Simulation summary

At the r²SCAN level, an atomically thin sheet of Mo4SSeTe6 (isotropic in-plane strain of +1.5%) (remark: doubtful) shows a workfunction of 4.93 eV. According to LDA, an atomically thin sheet of NiO (isotropic in-plane strain of +1.5%) has a workfunction of 5.29 eV.